Simulation summary

PBEsol on HSE06 geometries gives the point defect Al_N in wurtzite AlN (P6_3mc) (charge +3, spin 1/2, about C1 symmetry, nucleus: N with 4 Al at 1.81 to 1.89 Å, 3.07 Å from the atom with the most spin) (remark: this charge is never the stable one) an isotropic ¹⁴N hyperfine coupling a of 13.7 MHz, an axial ¹⁴N hyperfine coupling b (A∥ = a + 2b) of 2.99 MHz, a quadrupole coupling eQVzz/h of ¹⁴N of 0.46 MHz and a net spin on the atom (in its Voronoi cell) of 0.063 electrons.
DD-PBE0 on HSE06 geometries gives the point defect Ga_N in α-GaN (charge +2, spin 1, about C3v symmetry, nucleus: N with 4 Ga at 1.91 to 1.96 Å, 3.28 Å from the atom with the most spin, mean of 6 alike) an isotropic ¹⁴N hyperfine coupling a of 7.19 MHz, an axial ¹⁴N hyperfine coupling b (A∥ = a + 2b) of 1.98 MHz, a quadrupole coupling eQVzz/h of ¹⁴N of 0.51 MHz and a net spin on the atom (in its Voronoi cell) of 0.076 electrons.
DFT-HSE06 predicts that O_i–Si_N in β-Si3N4 (charge 0, spin 1/2, on the N site with 3 Si at a mean 1.74 Å, about C1 symmetry, nucleus: N with 3 Si at 1.72 to 1.75 Å, 3.33 Å from the atom with the most spin) (remark: this charge is never the stable one) has an isotropic ¹⁴N hyperfine coupling a of 3.62 MHz, an axial ¹⁴N hyperfine coupling b (A∥ = a + 2b) of 1.19 MHz, a quadrupole coupling eQVzz/h of ¹⁴N of -2.29 MHz, a field-gradient asymmetry η of 0.18, a net spin on the atom (in its Voronoi cell) of 0.031 electrons and a net s spin on the atom (in its PAW sphere) of 0.001 electrons.
PBEsol on HSE06 geometries gives H_i–v_N in h-BN (at the measured lattice, charge -1, spin 1/2, about Cs symmetry, nucleus: N with 3 B at 1.45 to 1.58 Å, 1.58 Å from the atom with the most spin, mean of 2 alike) an isotropic ¹⁴N hyperfine coupling a of -2.73 MHz, an axial ¹⁴N hyperfine coupling b (A∥ = a + 2b) of 0.36 MHz, a quadrupole coupling eQVzz/h of ¹⁴N of 0.69 MHz and a net spin on the atom (in its Voronoi cell) of 0.007 electrons.
r2SCAN on HSE06 geometries gives v_Zn–N_O in InGaZnO4 (P2/m) (Ga and Zn ordered in rows, charge -2, spin 1/2, on the O site with 2 Ga and 2 Zn at a mean 2.03 Å, about Cs symmetry, nucleus: N with 2 Ga at 1.90 Å and 1 Zn at 1.95 Å, part of the defect and with the most spin) (remark: in a test radical the isotropic part was over 25% off the all-electron value) an isotropic ¹⁴N hyperfine coupling a of 65.0 MHz and an axial ¹⁴N hyperfine coupling b (A∥ = a + 2b) of 41.5 MHz.
PBEsol on HSE06 geometries predicts that the point defect Sb_Si in sinoite (Si2N2O) (charge 0, spin 1/2, about C1 symmetry, nucleus: N with 2 Si at 1.69 Å and 1 Sb at 2.02 Å, 2.02 Å from the atom with the most spin) has an isotropic ¹⁴N hyperfine coupling a of 47.0 MHz, an axial ¹⁴N hyperfine coupling b (A∥ = a + 2b) of 11.0 MHz, a quadrupole coupling eQVzz/h of ¹⁴N of -2.15 MHz and a net spin on the atom (in its Voronoi cell) of 0.215 electrons.
r2SCAN on HSE06 geometries gives N_O–Al_Hf in monoclinic HfO2 (charge -1, spin 1/2, on the O site with 3 Hf at a mean 2.08 Å, about C1 symmetry, nucleus: N with 1 Al at 1.99 Å and 2 Hf at 2.17 to 2.20 Å, part of the defect and with the most spin) (remark: this charge is never the stable one; in a test radical the isotropic part was over 25% off the all-electron value) an isotropic ¹⁴N hyperfine coupling a of 45.5 MHz and an axial ¹⁴N hyperfine coupling b (A∥ = a + 2b) of 37.6 MHz.